Simulation summary

| compound | case | theory | remark | result |
|---|---|---|---|---|
| amorphous SiO2 with 4.1 OH per nm² | band of the torsion of OH bonded to Si (one mode per cell) at the reacting site before the step O-H* + O-Hf(NEtMe)3* → (O)2Hf(NEtMe)2* + HNEtMe (earlier: Hf(NEtMe)4 binds at O-H and loses NEtMe as HNEtMe), 1.5 nm² cell | r²SCAN+rVV10 | such values missed their lab check in r2SCAN+rVV10; one small patch, and a learned potential made the glass | harmonic normal-mode frequency 847 1/cm; harmonic vibrational frequency upon H-to-D isotopic substitution 610 1/cm |
| bare Si(001) slab with the (2×1) reconstruction | band of the Si-H stretch of SiH3 bonded to Si (the higher in wavenumber of 2 such; one mode per cell) at the reacting site after the step Si2H6(g) → Si2H5* + H* (at the two atoms of one dimer (bare Si and bare C)), cell covering 2.4 square nanometres | DFT-PBEsol | the product may have lower forms | harmonic normal-mode frequency 2103 1/cm |
| (0001) surface of β-Si3N4 bearing 6.0 NH2 and 6.0 NH per square nanometer | band of the symmetric C-H stretch of CH3 bonded to Si (2 modes per cell) at the reacting site after the step N-H* + SiMe3Cl → N-SiMe2Cl* + CH4, cell covering 1.5 square nanometres | rev-vdW-DF2 | such values missed their lab check in r2SCAN+rVV10; the product may have lower forms | harmonic freq. (intensity-weighted avg.) 2936 1/cm |